Calculated properties

We ran r2SCAN on r2SCAN+rVV10 geometries on a surface N atom (bonded to 2 H and Si, and to Ga of the adsorbate; 0.8 Å below the adsorbate-free surface's top heavy atom) beside intact adsorbed GaEt3 on amorphous Si3N4 with 4.3 NH2 and 4.3 NH per nm² (coverage 0.86 per nm²) (remark: one small patch, and a learned potential made the glass; the surface is metastable, as it has a lower form) and found that its ground-state Bader charge of N is -1.60 e and its Q_Bader of N (final state, incl. core-hole charge) is -1.43 e.

We ran r2SCAN on r2SCAN+rVV10 geometries on an N atom (bonded to O and Co, and to Si of the surface) of intact adsorbed Co(CO)3(NO) on adsorbate-free Si(100) with buckled Si-Si dimers in a p(2×2) arrangement (surface coverage 0.85 nm⁻²) (remark: less sure, as electrons probably drifted into a level that the hole pulls down) and found that its Q_Bader of N (final state, incl. core-hole charge) is -0.87 e and its Bader electrons gained by the adsorbate upon core-hole creation (overestimates the charge transfer) is 0.46.

When an N atom (bonded to 2 C and Zr, and to Ir of the surface; one of 2 alike) of intact adsorbed Zr(NMe2)4 on Ir(111)-(2×2) with 0.25 ML of O in fcc sites (surface coverage 0.98 nm⁻²) is calculated with r2SCAN on r2SCAN+rVV10 geometries, the ground-state Bader charge of N is -1.12 e, the Q_Bader of N (final state, incl. core-hole charge) is -1.14 e and the Bader electrons gained by the adsorbate upon core-hole creation (overestimates the charge transfer) is 0.65.

We ran DFT (r2SCAN) on zirconium substituting for aluminum (Zr(Al)) in AlN (aluminum nitride) (charge state +1) and found that its mean Bader charge per atom for 3 N atoms lying 2.0 Å from the defect center is -2.18 e, its Bader charge of one N atom 2.1 Å from the defect center is -2.20 e, its Bader charge of one N atom 2.9 Å from the defect center is -2.39 e, its mean Bader charge per atom for 3 Al atoms lying 3.1 Å from the defect center is 2.40 e, its mean Bader charge per atom for 7 Al atoms lying 3.2 Å from the defect center is 2.40 e and its Bader charge of one Al atom 4.9 Å from the defect center is 2.40 e.

When an N atom (bonded to 2 C and Ti; one of 2 alike) of intact adsorbed Ti(NMe2)4 on pristine NiAl(110) (surface coverage 1.08 nm⁻²) is calculated with r2SCAN on r2SCAN+rVV10 geometries (remark: the hole is probably overscreened in this small cell), the Q_Bader of N (final state, incl. core-hole charge) is -1.17 e and the Bader electrons gained by the adsorbate upon core-hole creation (overestimates the charge transfer) is 0.76.

When an N atom (bonded to 5 Ti at 2.06 to 2.15 Å; 2.4 Å from the defect's centre; in the electrode's outer plane against the amorphous HfO2) at Al on Hf's site (2.4 Å into the amorphous HfO2 from the electrode's outer plane) in a stack of a-HfO2/a-SiO2 MIM structure (TiN(001) electrodes, added O dose of 1.7 × 10¹⁴ atoms/cm²) is calculated with DFT (r2SCAN) (remark: one small model of the interface; includes a wider rearrangement of the stack), the ground-state Bader charge of N is -1.80 e.

When an N atom (in C3H10N, which has no bond to the surface; bonded to 2 H and 2 C; donating 2 H bonds to O) of reacted HNEtMe (turned into C3H10N (with H from the slab, with no bond to the surface)) on amorphous SiO2 surface at a coverage of 4.1 OH per nm² (surface coverage 0.69 nm⁻²) is calculated with r2SCAN on r2SCAN+rVV10 geometries (remark: one small patch, and a learned potential made the glass; the surface is metastable, as it has a lower form; other products may be lower), the ground-state Bader charge of N is -1.20 e, the Q_Bader of N (final state, incl. core-hole charge) is -1.20 e and the Bader electrons gained by the adsorbate upon core-hole creation (overestimates the charge transfer) is 0.13.

When an N atom (in C8H25HfN4; bonded to 2 C and Hf, and to Ti of the surface) of reacted Hf(NMe2)4 (turned into C8H25HfN4 (with H from the slab, on O and Ti)) on hydroxyl-covered anatase TiO2(001) with a terminal OH density of 4.7 × 10¹⁴ cm⁻² (surface coverage 0.78 nm⁻²) is calculated with r2SCAN on r2SCAN+rVV10 geometries (remark: the real surface's full reconstruction is left out; other products may be lower), the ground-state Bader charge of N is -1.25 e, the Q_Bader of N (final state, incl. core-hole charge) is -1.20 e and the Bader electrons gained by the adsorbate upon core-hole creation (overestimates the charge transfer) is 0.29.

When a surface N atom (bonded to H and 2 Hf, and to Mo of the adsorbate; level with the adsorbate-free surface's top heavy atom) beside the adsorbed product of the step N-H* + MoO2Cl2 → N-MoO2Cl* + HCl on aminated monoclinic HfO2(001) slab with 3.8 NH2 and 3.8 OH per nm², both in bridge sites (surface coverage 0.95 nm⁻²) is calculated with r2SCAN on r2SCAN+rVV10 geometries (remark: the surface is metastable, as it has a lower form; the product may have lower forms), the ground-state Bader charge of N is -1.47 e and the Q_Bader of N (final state, incl. core-hole charge) is -1.34 e.

We ran DFT (r2SCAN) on a nitrogen interstitial (N(i)) in c-BN (charge state -1) and found that its mean Bader charge per atom for 4 N atoms lying 2.6 Å from the defect center is -2.17 e.

When the nitrogen interstitial (N(i)) in Pd (Fm-3m) (a further low-energy defect structure, 6 Pd adjacent to the N atom, which lies 1.96 Å from the closest ideal Pd site) is calculated with DFT (r2SCAN) (remark: run without spin, though r2SCAN would give the crystal moments), the Bader charge on N is -0.70 e and the volume of the N atom's Bader basin is 6.9 Å3.

When the vacancy–nitrogen complex (V(O)–N(O)) in bixbyite In2O3 (Ia-3) (charge +1, atom: N with 4 In at 2.10 to 2.23 Å, part of the defect) is calculated with DFT (r2SCAN), the ground-state Bader charge of N is -1.46 e.